Computed values

Na<sub>8</sub>Pd<sub>4</sub>TeS<sub>7</sub> [P1] | rev-vdW-DF2 | volume: 20.8 Å³ per atom
Pd<sub>5</sub>SbTe<sub>4</sub> [R-3m] | DFT (r2SCAN) | volume: 21.5 Å³ per atom